BAl2PAs2 (I-4m2) was studied in PBEsol, where its bulk modulus B equals 92 GPa.
Within PBEsol, VTi3Zr2C6 (P4/mmm) is found to have a bulk modulus B of 254 GPa.